Calculated properties

We ran HSE on an Al atom (bonded to 4 O at 1.74 to 1.79 Å; 2.2 Å from the defect's centre; 0.1 Å into the amorphous InGaZnO4 from the interface) at an O vacancy (charge 0; 0.2 Å into the amorphous InGaZnO4 from the interface) in a stack of amorphous Al<sub>2</sub>O<sub>3</sub> on an amorphous InGaZnO<sub>4</sub> substrate (remark: one small model of the interface) and found that its ground-state intrinsic atomic orbital charge q<sub>IAO</sub> of Al is 1.24 e.

When an In atom (bonded to 5 O; 3.42 Å from the defect) at an O vacancy with one H 2.1 Å away (charge -1; as H on metal; the missing O was bonded to 1 In and 3 Zn; the metals nearest to the vacant site are Zn at 1.6 Å, Zn at 1.9 Å, In at 2.0 Å, Zn at 2.7 Å and Zn at 3.3 Å) in In-Ga-Zn oxide (amorphous, 3:1:1 metal atomic ratio) is calculated with HSE06 on r²SCAN geometries (remark: such values missed their lab check, which had only other elements; a learned potential made the glass; it may ionize in a larger cell; metals trap two of the electrons, and in HSE06 such forms are almost never as stable as charge +1; the sign means little, as η is near 1), the indium-115 quadrupolar coupling C_Q is 290 MHz.

We ran HSE06 on r²SCAN+rVV10 geometries on monolayer GaS on a polar monolayer of CuBiP2S6 (√3×√3 on 1×1 cells, rotated by 30°, the polar layer strained to fit, the polar layer's dipole away from GaS, which lies on its side without the Cu) (remark: not checked against measurements) and found that its calculated electronic band gap is 2.8 eV.

When As<sub>i</sub> in diamond cubic elemental silicon (q = +1) is calculated with PBEsol (partly with r²SCAN force constants) + T-matrix (remark: not checked against measurements; from a small supercell, whose images affect the defect strongly), the lowest phonon scattering resonance frequency (sharp or broad) from phase-shift analysis is 2.5 THz.

When a Si vacancy defect near the (001) Si/Si<sub>4</sub>O<sub>5</sub>N<sub>2</sub> interface (3.4 Å into Si from interface 1, 4-fold Si-coordinated site) is calculated with HSE (remark: one site in one model; a nearby site is lower; a lower state of another sort isn't counted; a broken-symmetry spin state; this method missed its lab check), the vertical CTL (0 → -1) referenced to the Si VBM is 1.02 eV, the relaxation energy after the vertical transition from charge 0 to -1 is 0.29 eV, the vertical CTL (-1 → 0) referenced to the Si VBM is 0.46 eV, the relaxation energy after the vertical transition from charge -1 to 0 is 0.27 eV and the mass-weighted structural difference between the equilibrium geometries in charge states 0 and -1 is 2.4 amu^½ Å.

When the intermediate of the GeH(SiH<sub>3</sub>)<sub>2</sub>-OH + F⁻ reaction (Ge–O cleavage, aqueous, SiGe cluster model) (3 further explicit waters, etchant at 1 mol/L, associative path; at this point: adduct) is calculated with ωB97M-V/SMD//B3LYP-D4, the Wiberg bond order (WBO) of the germanium–oxygen bond to the leaving group is 0.58, the intrinsic atomic orbital partial charge on the central germanium atom is 0.50 e, the IAO partial charge of the leaving oxygen atom is -0.90 e and the new-bond Ge–F Wiberg index is 0.17.

When the reaction O(surface) + 2 HF(g) → 2 F(surface) + H2O(g) on fluorinated monoclinic ZrO<sub>2</sub>(001) surface bearing 7.5 bridging F/nm², after 0.9 O/nm² were each substituted by 2 F (1.07 nm² supercell) is calculated with rev-vdW-DF2//r²SCAN+rVV10 (remark: not checked against measurements; a rebuilt layer, which a real surface needn't reach), the avg. reaction energy, zero to current coverage is -1.63 eV.

We ran HSE on the (Si<sub>Hf</sub>–V<sub>O</sub>) defect complex in hafnium zirconate in Pc, No. 7 (O site, 2 Hf + 1 Zr neighbours at a mean 2.11 Å, net moment 0 μB at charge 0 and 1 μB at charge -1, metastable form at charge -1) (remark: it has rearranged away from the named sites) and found that its generalised configuration coordinate offset ΔQ between the 0 and -1 charge states is 2.02 amu^½ Å and its maximum atomic displacement between charge states 0 and -1 is 0.18 Å.

When the reaction Ni(EtCp)2* → Ni(EtCp)* + (EtCp)* on Al/Ni-terminated NiAl(110) precovered with 1.8 CH3CH(CH2)CH3 per nm² (supercell area of 1.64 nm²) is calculated with harmonic transition-state theory on RPBE//rev-vdW-DF2 (remark: DFT didn't follow the whole path; may be too fast, as any rise to the separated fragments isn't counted), the common logarithm of the reaction probability per surface collision from the gas phase at 300 °C, layer blocking not included is -21.2.

We ran r²SCAN on common salt in Fm-3m, No. 225 (tensile axis ∥ [110], all other σ<sub>ij</sub> = 0) and found that its volume strain ε<sub>V</sub> in tension at ε = 1% is 0.4 %, its volume strain ε<sub>V</sub> in tension at ε = 2.5% is 1.2 %, its volume strain ε<sub>V</sub> in tension at ε = 5% is 2.5 %, its volume strain ε<sub>V</sub> in tension at ε = 7.5% is 3.7 %, its volume strain ε<sub>V</sub> in tension at ε = 10% is 5.0 % and its volume strain ε<sub>V</sub> in tension at ε = 12.5% is 6.4 %.

We ran rev-vdW-DF2 on the band of the Si-O stretch of OH bonded to Si (mixed with the torsion of OH bonded to Si; 2 modes per cell) at the reacting site after the step O-H* + Hf(NEtMe)4 → O-Hf(NEtMe)3* + HNEtMe on α-cristobalite SiO2(101) with 4.9 single silanols per nm² (1.6 nm² cell) (remark: not checked against measurements; the product may have lower forms) and found that its out-of-plane IR intensity per cell is 51 km/mol.

We ran transition-state theory with Eckart tunneling on r²SCAN-D4//ωB97X-D3(BJ) on the reaction of SnCl<sub>2</sub>F<sub>2</sub> with HF to form SnClF<sub>3</sub> and HCl in the gas phase (remark: the same calculation in ωB97M-V missed its lab check on rates) and found that its log10 of the high-pressure-limit rate constant (cm³ molecule⁻¹ s⁻¹) at 100 °C is -17.6, its log10 of the high-pressure-limit rate constant (cm³ molecule⁻¹ s⁻¹) at 200 °C is -16.7, its log10 of the high-pressure-limit rate constant (cm³ molecule⁻¹ s⁻¹) at 300 °C is -16.0 and its log10 of the high-pressure-limit rate constant (cm³ molecule⁻¹ s⁻¹) at 400 °C is -15.5.

We ran r²SCAN+rVV10 on polar orthorhombic (Pca21) Hf0.5Zr0.5O2 with Sr on 3.12% of the cation sites and compensating vacancies on 1.56% of the O sites ((001) film at -2% biaxial strain, one quasi-random Zr16Hf15SrO63 cell, uniform polarization reversal with oxygen crossing the cation planes, through Pbcm) (remark: this method missed its lab check; real films switch at far lower fields) and found that its E<sub>c</sub>,int from the path's maximum slope, forward direction is 18.2 MV/cm and its ideal coercive field from the steepest point of the switching energy profile, backward is 19.7 MV/cm.

When the reaction of TaH(CH<sub>3</sub>O)<sub>4</sub> with H<sub>2</sub> to form TaH<sub>2</sub>(CH<sub>3</sub>O)<sub>3</sub> and CH<sub>3</sub>OH in the gas phase is calculated with ωB97X-D3(BJ), the length of the newly formed Ta–H bond in the first product is 1.79 Å, the MBO(Ta–H) for the new bond in the first product is 0.98, the Hirshfeld charge of Ta in the first product is 0.70 e, the new H–O bond length in the second product is 0.96 Å and the Mayer bond order of the new H-O bond in the second product is 0.98.

We ran HSE06 on r²SCAN geometries on a Ga atom (neighbours O at 1.82, 1.86 and 1.87 Å; nearest metal Ga at 2.80 Å; 1.78 Å from the defect) at an O vacancy with one H 3.6 Å away (charge 0; as H on metal; the missing O was bonded to 2 Ga and 1 Zn; the metals nearest to the vacant site are Ga at 1.6 Å, Ga at 1.8 Å, Zn at 2.1 Å, Ga at 3.2 Å and Ga at 3.3 Å) in a-Ga-Zn-O (cation ratio Ga:Zn = 2:1) (remark: a learned potential made the glass; this form is never the stable one in HSE06) and found that its s-orbital spin population in the atom's PAW sphere is 0.044 electrons, its α minus β p-electron population in the atom's PAW sphere is 0.074 electrons and its d spin density integrated over the atom's PAW sphere is 0.018 electrons.

When an ordered monolayer of the amine C18H39N (R-NH2 → RNH2*, R = octadecyl) on rutile TiO<sub>2</sub>, clean (110) surface (molecules packed at 5.23 per nm², 2 to a cell) is calculated with r²SCAN+rVV10 on rev-vdW-DF2 geometries (remark: not checked against measurements; sensitive to the slab's thickness; not every molecule is bonded to the surface), the energy change per molecule on reaction of the gas with the uncoated surface (negative if energy is released) is -2.51 eV.